compound, symmetry, functional, remark, CBM effective mass [m₀]
Cd2SiGeN4, I-4, DFT-r2SCAN, -, 0.22
Rb2AcYTe2S2, P2/m, r2SCAN+SOC, doubtful, 0.49
MgSnAsSb, No. 160, DFT-r2SCAN, -, 0.06
CaSc2SnO6, No. 146, DFT-r2SCAN, -, 0.59
ZrSnBr8, No. 3, optB88-vdW, -, 1.82
Ba3Lu4O9, R32, DFT-r2SCAN, -, 0.59
SrPbCu4O4, No. 119, DFT-PBEsol, -, 0.74
Al4PAs2Sb, No. 25, MS1, -, 0.30
LaInS2, R-3m, DFT-r2SCAN, -, 1.72
Ba2MgF6, No. 139, PBEsol+D3, doubtful, 0.64
Cs2HgGeSe4, No. 121, WC, -, 0.48
Ga4Al2Sb3P3, P3m1, DFT-HSE06, doubtful: the gap is so narrow that the bands may be inverted, 0.20
Zn3Cd2In2S8, No. 22, DFT-PBEsol, -, 0.16
MgBeSi2As4, No. 82, DFT-r2SCAN, -, 0.38
VAsO5, P4/nmm, BEEF-vdW, -, 3.31
ScSbO4, Cmmm, DFT-r2SCAN, -, 0.36